First-principles data

tetragonal Sn3InMg12 in P4/mmm / r2SCAN / average volume per atom 22.1 Å³ per atom
rhombohedral AgPt8Ca3 in R3m / r2SCAN / free-carrier plasma energy without interband screening 4.41 eV / plasmonic quality factor −ε1/ε2 at 633 nm 0.47 / solar absorptance αs (opaque) 36 % / visible light transmittance of a 10 nm film 27 % / width of the photon-energy range with hyperbolic dispersion 0.00 eV / average interband dielectric loss factor ε″ over the 800–2500 nm band 41